Calculated properties

In the lab, unstrained BeO (hP4, P63mc) shows a = 2.7 Å. In the lab, unstrained BeO (wurtzite, P63mc) shows a density of 3.01 g/cm³ (X-ray density). With PBEsol, we obtain for wurtzite beryllium oxide (+2% uniaxial strain along [11-20]) a cell length a of 2.699 Å, a cell length c of 4.365 Å, a calculated density of 2.980 g/cm^3, a mean nearest-neighbour distance of 1.647 Å, a shortest O–X distance (X in the first shell) of 1.647 Å and a longest O bond length in the first coordination shell of 1.659 Å. With PBEsol, we obtain for Pb$_{4}$Mg$_{4}$S$_{7}$Se [Cm, no. 8] a cell length a of 16.55 Å, a unit-cell parameter b of 8.641 Å, a cell length c of 6.011 Å, a calculated density of 4.749 g/cm^3, a mean nearest-neighbour distance of 2.566 Å and a conventional-cell β of 90.20 degrees. Experimentally, Tl2TeCl6 (Fm-3m) has a = 10.11 Å (K2PtCl6 type). Calculations on Tl$_{2}$TeCl$_{6}$ [Fm$\bar{3}$m, no. 225] with LDA yield a cell length a of 9.708 Å, a calculated density of 5.437 g/cm^3 and a mean nearest-neighbour distance of 2.712 Å. Calculations on Ta4MnZn3Al4 [Amm2] with PBE yield a cell length a of 8.287 Å, a unit-cell parameter b of 5.062 Å and a cell length c of 8.676 Å. With LDA, we obtain for Pb2NbTiO6 [P4/mmm] (+3.6% biaxial strain in the (110) plane) a cell length a of 3.964 Å, a cell length c of 8.186 Å, a calculated density of 8.425 g/cm^3, a mean nearest-neighbour distance of 2.138 Å, a shortest Ti–X distance (X in the first shell) of 1.982 Å and a longest Ti bond length in the first coordination shell of 2.035 Å. As measured, K2SeBr6 (Fm-3m) has a = 10.38 Å (K2PtCl6 type (J1_1)). With PBEsol, we obtain for K$_{2}$SeBr$_{6}$ (potassium hexabromoselenate) [Fm$\bar{3}$m, no. 225] a cell length a of 10.35 Å, a calculated density of 3.812 g/cm^3 and a mean nearest-neighbour distance of 2.808 Å. With PBEsol, we obtain for La$_{2}$MnSnO$_{6}$ [C2/m, no. 12] a cell length a of 9.977 Å, a unit-cell parameter b of 5.674 Å, a cell length c of 5.729 Å, a calculated density of 6.846 g/cm^3, a mean nearest-neighbour distance of 2.128 Å and a conventional-cell β of 125.0 degrees. Calculations on a sheet of Sn$_{3}$S$_{4}$Se$_{2}$ with PBEsol yield a cell length a of 3.698 Å, a unit-cell parameter b of 19.16 Å, a mean nearest-neighbour distance of 2.593 Å, a vertical distance between the top and bottom atoms of 3.267 Å, a shortest Sn–X distance (X in the first shell) of 2.558 Å and a longest Sn bond length in the first coordination shell of 2.692 Å.